## reaction Al(acac)I2* → AlI2* + acac* on Al-terminated θ-CuAl2(001), acac: acetylacetonate
harmonic transition-state theory on r2SCAN+rVV10//rev-vdW-DF2 results
remark: the same calculation in rev-vdW-DF2 missed its lab check on barriers; an adsorbate has partly split; DFT didn't follow the whole path
lg(k_fwd/s⁻¹) at 200 °C: 3.4
lg(k_fwd/s⁻¹) at 300 °C: 5.1
lg(k_fwd/s⁻¹) at 400 °C: 6.4

## pristine W(110), surface W atom (bonded to H and 10 W, and to Ge of the adsorbate; level with the adsorbate-free surface's top heavy atom; one of 3 alike) beside reacted GeH4 (split into GeH (on W) and 3 × H (on W)), coverage 0.88 per nm²
RPBE ΔSCF on r2SCAN+rVV10 geometries results
remark: its lab check passed, but had no case like this; other products may be lower
W 4f7/2 binding energy (referenced to the Fermi level, calibrated to one measured line): 31.17 eV
W 4f7/2 chemical shift referenced to the substrate's own W 4f7/2 line: -0.22 eV

## α-quartz silicon dioxide (space group P3221, No. 154), C at an interstitial site (C_i), in its lowest form at each charge
HSE06 hybrid DFT results
remark: not checked against measurements
relaxation volume in charge state -1 with the Fermi level at the valence band maximum: 4.5 Å³
relaxation volume (charge state -1, electron reservoir at the CBM): -12.3 Å³

## reaction Ru(EtCp)(dmpd)* → Ru(EtCp)* + dmpd* on Ru(10-11), dmpd: 2,4-dimethylpentadienyl
RPBE//rev-vdW-DF2 results
remark: the path may rise further; only an estimate, as no saddle converged
apparent activation energy relative to the gas-phase reactant: 1.29 eV

## gaseous (1,3-cyclohexadiene)(methylcyclopentadienyl)iridium (Ir(MeCp)(chd)), C atom (bonded to H, 2 C and Ir; C-C 1.42 to 1.43 Å, C-Ir 2.27 Å; one of 2 alike), isolated molecule
RPBE ΔSCF on r2SCAN+rVV10 geometries results
remark: its lab check passed, but lacked some of these elements
C 1s core-electron binding energy (CEBE) relative to vacuum after calibration to a single measured line: 289.98 eV
C 1s XPS peak shift in binding energy, referenced to C with 4 bonded H neighbours in CH4 vapour: -0.86 eV

## (0001) LaF3 surface, reaction La(CO)2* + 3 F* → La vacancy + LaF3(CO)2(g) at a top La atom (originally bonded to 9 F), 1.33 nm² cell
rev-vdW-DF2//r2SCAN+rVV10 results
remark: not checked against measurements; a state may be metastable
energy change on desorption of the etch product: 2.64 eV

## Sn(NMe2)4 adsorbed on β-Si3N4(0001) with 6.0 OH and 6.0 NH per nm², coverage 0.67 per nm², intact
HSE06-D3//r2SCAN+rVV10 results
remark: not checked against measurements; the surface is metastable, as it has a lower form
adsorption energy E_ads (negative = exothermic): -1.32 eV

## polar orthorhombic (Pca21) Hf0.5Zr0.5O2 with Sc on 6.25% of the cation sites and compensating vacancies on 1.56% of the O sites, (001) film at 0% biaxial strain, one quasi-random Hf15Zr15Sc2O63 cell, single domain, axis 1 the long one and 3 along the polarization as counted from fluorite
r2SCAN+rVV10 results
clamped-ion piezoelectric coefficient e33: 0.61 C/m2
e33^int: -1.92 C/m2
clamped-ion elastic stiffness C33: 435 GPa

## Zr4Al3 (space group P6/mmm, No. 191), Zr vacancy (V_Zr)
r2SCAN + transition-state theory with r2SCAN vibrations results
remark: this method missed its lab check on diffusion in compounds; a lower path may exist; uses lower magnetic states in which it wasn't relaxed
base-10 logarithm of the point-defect diffusivity (cm²/s) at 300 °C for migration within the basal plane: -27.4

## oxygen outdiffusion at the silicon-terminated (111) surface of C54 TiSi2, axes a < b < c, the most weakly bound atom of an adsorbed layer of 10.3 O atoms/nm² (7 per cell), with the others left on the surface, from its most stable site 2.15 to 4.3 Å deep to that up to 2.15 Å deep
RPBE on rescaled rev-vdW-DF2 geometries results
remark: not checked against measurements; the clean surface is partly reconstructed
overall barrier height excluding zero-point energy: 0.15 eV

## dissociation of adsorbed CH3CH2I into adsorbed CH2CH2I and H on Ir(111)
r2SCAN+rVV10//rev-vdW-DF2 results
remark: the same calculation in rev-vdW-DF2 missed its lab check; further bonds break past the saddle
activation barrier relative to the adsorbed reactant: 0.23 eV
apparent activation energy relative to the gas-phase reactant: -1.19 eV

## surface reaction SiN(ads) → N(ads) + Si(ads) on Al/Ir-terminated IrAl(110)
r2SCAN+rVV10//rev-vdW-DF2 results
remark: not checked against measurements
reaction energy with each species adsorbed separately: 0.09 eV

## elementary step CHCHCCHCH* → CHCHCCH* + CH* on CoSi2(110) with mixed Co/Si termination
optB88-vdW//rev-vdW-DF2 results
remark: not checked against measurements
reaction energy with each species adsorbed separately: 0.83 eV

## wurtzite-structure Al0.67Sc0.33N with 16.7% of its cation sites occupied by La, stress-free, one quasi-random Al24Sc16La8N48 cell
HSE06 hybrid DFT results
remark: the same calculation in r2SCAN+rVV10 missed its lab check
electromechanical coupling factor kt²: 13.4 %

## zinc-blende SiGe, C at an interstitial site (C_i), an ordered alloy, charge +1, spin 1/2, about C2v symmetry
r2SCAN on HSE06 geometries results
remark: sensitive to the k-mesh
spin population summed over all C atoms: 0.55 electrons
spin population summed over all Ge atoms: 0.25 electrons
spin population summed over all Si atoms: 0.20 electrons

## amorphous mixed oxide of indium, gallium and zinc in the atomic proportions 2:3:1, O atom (bonded to 3 Ga; 2.68 Å from the defect) at interstitial H (charge +1; as a hydroxyl; nearest metals Ga at 2.6 Å, Zn at 2.6 Å, Ga at 2.6 Å, Ga at 2.9 Å and Ga at 3.3 Å)
LAK on r2SCAN geometries results
remark: such values missed their lab check; a learned potential made the glass
¹⁷O quadrupolar coupling constant C_Q: 5.33 MHz

## gas-phase reaction BF3 + HCl → BClF2 + HF
ωB97X-D3(BJ) results
length of the newly formed B–Cl bond in the first product: 1.74 Å
Mayer bond index for the B-Cl bond formed in the first product: 1.30
q_Hirshfeld(B) in product 1: 0.34 e
H-F distance (new bond, second product): 0.93 Å
Mayer bond index for the H-F bond formed in the second product: 0.97

## B2 PdCu (space group Pm-3m), r2SCAN structure
r2SCAN + spin-orbit coupling + Boltzmann transport with a constant relaxation time results
remark: the same calculation in r2SCAN missed its lab check on Hall coefficients for a constant mean free path; the mean Hall coefficient's sign depends on the scattering that is assumed
ordinary R_H at 295 K (low-field limit, negative if electron-like): -0.666 ×10⁻¹⁰ m³/C

## HZO (space group Pc, No. 7), N at an interstitial site (N_i), polar orthorhombic phase, Hf and Zr in alternate (001) planes, charge -2, spin 1/2, about C1 symmetry, nucleus: O with 1 Zr at 2.05 Å and 2 Hf at 2.06 to 2.19 Å, 2.44 Å from the atom with the most spin
HSE06 hybrid DFT results
remark: this charge is never the stable one
isotropic ¹⁷O hyperfine constant A_iso: -19.2 MHz
oxygen-17 anisotropic hyperfine constant b, defined by A∥ = a + 2b: -7.04 MHz
¹⁷O NQCC: 1.23 MHz
electric field gradient asymmetry parameter: 0.19
local spin population from Voronoi analysis: 0.042 electrons
net s-electron spin within the atom's projector augmented-wave sphere: 0.002 electrons

## gas-phase dissociative electron attachment e⁻ + SnMe2(CF3) → SnMe2 + CF3⁻
ωB97M-V//ωB97X-D3(BJ) results
remark: not checked against measurements
thermochemical onset at 0 K: -0.06 eV

## dissociation of adsorbed RhCl(CO) into adsorbed Rh(CO) and Cl on Rh(111)
harmonic transition-state theory on optB88-vdW//rev-vdW-DF2 results
remark: the same calculation in rev-vdW-DF2 missed its lab check on barriers
lg(k_fwd/s⁻¹) at 200 °C: 7.9
lg(k_fwd/s⁻¹) at 300 °C: 8.8
lg(k_fwd/s⁻¹) at 400 °C: 9.4
log10 k_b (s⁻¹ per site, unit coverages) at 300 °C: 11.8

## α-AlF3(01-12) with an added AlF3 monomer, reaction Al* + 3 F* + CO(g) → AlF3(CO)(g) at the added Al atom (originally bonded to 5 F), 1.92 nm² cell
HSE06-D3(BJ)//r2SCAN+rVV10 results
remark: not checked against measurements
overall ΔE per removed atom: 2.50 eV

## beryllium-doped TiO2 in the rutile phase (1 Be replacing Ti, 1 Be interstitial, 8-f.u. cell), lowest arrangement found, stress-free, space group P1, the ideal rutile cell's axes a ≤ b, single domain at 0 K and fixed strain
DFT-LDA results
remark: the same calculation in r2SCAN+rVV10 missed its lab check; the rutile cell is partly reconstructed; a very soft mode makes the permittivity uncertain along one axis; the cell is polar, so this may be a frozen ferroelectric's response; undoped rutile TiO2 comes out much too soft
lowest eigenvalue of ε(0): 61.2
middle principal value of the diagonalised static permittivity tensor: 74.8
ε_static (largest eigenvalue): 351

## dissociative electron ionisation of an isolated SnH3Cl molecule into SnH3⁺, atomic chlorine and 2 outgoing electrons
ωB97M-V//ωB97X-D3(BJ) results
remark: not checked against measurements
thermochemical onset at 0 K: 11.52 eV

## Si(001)-2x1:H, reaction Si2H6(g) + H* → SiH3* + SiH4(g) (exchange with a surface group; the molecule's Si atom gives one of its own H atoms to the leaving group, and takes the surface's) at a surface Si atom, 2.36 nm² cell
HSE06-D3(BJ)//r2SCAN+rVV10 results
remark: not checked against measurements
adsorption energy of the reactant before it reacts (negative values mean binding): -0.53 eV
overall reaction energy, from separated reactants to separated products: -0.39 eV
energy of reaction from isolated reactants to adsorbed products, before any product desorbs: -0.59 eV
desorption energy E_des (gaseous product): 0.20 eV

## gas-phase reaction Hf(N(CH3)2)3Cp + cyclo[NHSiH2NHSiH2] → Hf(cyclo[NSiH2NHSiH2])(N(CH3)2)3 + CpH, second reactant: a molecular model of a silazane ring of two Si; surface modeled: silicon nitride
ωB97M-V//ωB97X-D3(BJ) results
remark: not checked against measurements; a structure keeps a stray imaginary mode
enthalpy change from reactants to products at 298 K: 51.1 kJ/mol
Gibbs free energy of reaction at 100 °C and 1 bar: 41.2 kJ/mol
Gibbs free energy of reaction at 200 °C and 1 bar: 39.7 kJ/mol
Gibbs free energy of reaction at 300 °C and 1 bar: 38.5 kJ/mol
Gibbs free energy of reaction at 400 °C and 1 bar: 37.5 kJ/mol

## gaseous ZrCp2Me⁺, cation of: bis(cyclopentadienyl)(methyl)zirconium
ωB97M-V//ωB97X-D3(BJ) results
2S+1 (ground state): 1

## AlMe2Cl adsorbed on bare TiN(111), ending in Ti, coverage 1.08 per nm², intact
rev-vdW-DF2 results
remark: the same calculation in r2SCAN+rVV10 missed its lab check; the program warned about an electronic state; may include a change of the slab's magnetic state; counts from the monomer, though the vapour can be largely dimers; at best metastable, as a reacted form is lower in r2SCAN+rVV10
adsorption energy E_ads (negative = exothermic): -2.86 eV

## bare Cu(111) surface, H2O adsorbed on a full inhibitor layer of iodoethane (bound by EtI → C2H5* + I*; 2.7 per nm²), 1.48 nm² cell
r2SCAN+rVV10 results
adsorption-induced change in cell dipole moment, positive with the positive end outward: 0.09 e Å
Δφ on adsorption: -0.11 eV
ZPE correction to the adsorption energy: 0.09 eV
harmonic entropy change of adsorption, ΔS_ads(250 °C, 1 bar): -140 J/(mol K)

## Sr-for-Hf substitution at the (010)-plane 180° ferroelectric domain wall in o-phase (Pca2_1) HfO2, with the tetragonal pattern kept and the polar layers in register, charge -2, defect at (0, 0, 0) of the non-polar parent's cell, one defect per 53 Å² of wall
r2SCAN+rVV10 results
shortest bond length of Sr at its most favorable position at the domain wall: 2.26 Å
Bader partial charge of the strontium atom at its most favorable site at the domain wall: 1.59 e
shortest strontium bond in the energetically preferred domain: 2.26 Å
Bader charge on Sr in the energetically favoured domain: 1.58 e

## Y-doped rutile TiO2 with 2 Y replacing Ti and 1 O vacancy per 8 formula units, lowest arrangement found, (110) film clamped to the lattice of SnO2, space group Imm2, the ideal rutile cell's axes a ≤ b
DFT (PBEsol) results
remark: not checked against measurements; for one orientation of the dopants
lattice parameter a: 4.724 Å
cell length b: 4.724 Å
c lattice parameter: 3.218 Å
unit-cell volume per formula unit (V/Z): 35.77 Å³
maximum deviation of the cell angles from 90°: 5.1 °

## hydroxylated m-ZrO2(-111), bridging OH coverage 4.5 nm⁻², reaction HfCp(OMe)3 → Hf(C5H5)(OMe)2* + OMe* (with one of the surface's OH pulled off it and onto the Hf; HfCp(OMe)3 = (cyclopentadienyl)trimethoxohafnium), 1.33 nm² cell, gas at 10 Pa
transition-state theory on optB88-vdW//r2SCAN+rVV10 results
remark: r2SCAN+rVV10 missed its lab check on sticking probabilities; includes a rearrangement of the surface; the product can fall back, so it assumes a further step that takes 1 s; the product is barely a minimum; with estimated vibrations
log10(net TOF / s⁻¹) at 150 °C, without competing reactions: -10.4
log10(net TOF / s⁻¹) at 250 °C, without competing reactions: -8.2
log10(net TOF / s⁻¹) at 350 °C, without competing reactions: -6.7
log10(net TOF / s⁻¹) at 450 °C, without competing reactions: -5.6